a learned potential, on slabs that it relaxed and DFT didn't run on Ba₇Sn(BO₃)₆ in R3̄, No. 148 finished: average surface energy of the equilibrium crystal shape from slabs relaxed with a machine-learned potential rather than DFT = 0.91 J m-2, Wulff area fraction of the main facet family from slabs relaxed with a machine-learning potential but not with DFT = 43 %, equilibrium crystal shape (ECS) flatness (slabs relaxed by ML potential, not DFT) = 1, elongation of the Wulff construction from slabs optimized with a machine learning interatomic potential but not with DFT = 1.06, sphericity Ψ of the Wulff construction from slabs optimized with a machine-learned interatomic potential and not with DFT = 0.934